With r²SCAN, we obtain for a neutral vacancy on the iron sublattice in Mo$_{2}$FeB$_{2}$ (space group P4/mbm, #127) (Fe-rich) an E$_{form}$ of 1.97 eV.

Calculations on a neutral O vacancy in YAlGeO5 (space group Pbam) (site 4h at 0.15 0.07 0.5, O-rich) with r²SCAN yield an E$_{form}$ of 4.75 eV.

With r²SCAN, we obtain for a neutral vacancy on the barium sublattice in Ba$_{5}$Si$_{2}$As (space group I4/mcm, #140) (site 4c at 0 0 0, Ba-rich) (remark: Another defect let the crystal relax to a form that is 6 meV per atom lower, so the crystal is unstable at 0 K, and these numbers are for the undistorted form) an E$_{form}$ of 0.42 eV.

Calculations on a neutral Fe vacancy in Zr9Mo4Fe (space group P63/mmc) (Fe-rich) with r²SCAN yield an E$_{form}$ of 0.22 eV.

With r²SCAN, we obtain for a neutral vacancy on the silicon sublattice in ordered TiGe$_{0.5}$Si$_{0.5}$ (space group P2$_{1}$/m, #11) (Si-rich) an E$_{form}$ of 2.89 eV.